Simulation summary

We ran rev-vdW-DF2 on pyridine molecule adsorbed on bare Ag(111) (coverage 0.87 per nm², intact) and found that its shortest bond from adsorbate N to surface Ag is 2.40 angstrom.